First-principles data

Compound	Symmetry	System	Method	⟨d_NN⟩ [Å]	Shortest Cu–neighbor distance in the first coordination shell [Å]	Longest Cu–X distance (X = first-shell neighbor) [Å]
Ni2CuSe6	C2/m	+2% uniaxial strain along [010], other dimensions held	PBEsol	2.395	2.456	2.528